DFT results

## TiN(001)–amorphous SiO$_2$–TiN(001) junction with O added at an areal density of 1.7 nm⁻², mean line of the regular Si atoms 3 to 5.5 Å from the metal in the amorphous SiO2 in a stack
LAK ΔSCF on r2SCAN geometries results
remark: one small model of the interface; the oxide's binding energies are probably too high
binding energy of the silicon 2p core level from the Fermi energy, calibrated using one experimental line: 103.95 eV

## amorphous HfO2 and amorphous SiO2 between TiN(001) electrodes with 1.7 more O per nm², Si atom (bonded to 4 O at 1.60 to 1.68 Å; 3.1 Å into the amorphous SiO2 from the electrode's outer plane) in a stack
PBEsol ΔSCF on r2SCAN geometries results
remark: atoms' shifts narrowly missed their lab check; one small model of the interface; the oxide's binding energies are probably too high
binding energy of the silicon 2p core level from the Fermi energy, calibrated using one experimental line: 103.07 eV

## amorphous SiO$_2$ layer between (110)-oriented molybdenum electrodes with an additional 1.8 oxygen atoms per square nanometre, Si atom (bonded to 4 O at 1.61 to 1.62 Å; 5.3 Å into the amorphous SiO2 from the electrode's outer plane) in a stack
r2SCAN ΔSCF results
remark: atoms' shifts narrowly missed their lab check; one small model of the interface; the stack has a lower, rebuilt form; the oxide's binding energies are probably too high
binding energy of the silicon 2p core level from the Fermi energy, calibrated using one experimental line: 103.64 eV

## Si$_3$N$_4$ on polar-face GaN, mean line of the regular Si atoms inside the amorphous Si3N4 in a stack
r2SCAN ΔSCF on HSE06 geometries results
remark: one small model of the interface
Si 2p core-level energy below the GaN valence band maximum, with one-point calibration to experiment: 100.55 eV

## amorphous ZrO2 on amorphous SiO2, mean line of the regular Si atoms inside the amorphous SiO2 in a stack
r2SCAN ΔSCF on HSE06 geometries results
remark: one small model of the interface
binding energy (BE) of silicon 2p electrons referred to the top of the valence band of amorphous ZrO$_2$, calibrated using one measured line: 100.83 eV

## SiO$_2$-on-Si$_3$N$_4$ structure, mean line of the regular Si atoms inside the amorphous SiO2 in a stack
r2SCAN ΔSCF on HSE06 geometries results
remark: one small model of the interface; includes this model's interface dipole
binding energy (BE) of silicon 2p electrons referred to the top of the valence band of amorphous Si$_3$N$_4$, calibrated using one measured line: 102.59 eV

## amorphous SiO$_2$ layer between (110)-oriented tungsten electrodes with an additional 1.8 oxygen atoms per square nanometre, Si atom (bonded to 4 O at 1.59 to 1.66 Å; 3.0 Å into the amorphous SiO2 from the electrode's outer plane) in a stack
PBEsol ΔSCF on r2SCAN geometries results
remark: atoms' shifts narrowly missed their lab check; one small model of the interface; the stack has a lower, rebuilt form; the oxide's binding energies are probably too high
binding energy of the silicon 2p core level from the Fermi energy, calibrated using one experimental line: 103.26 eV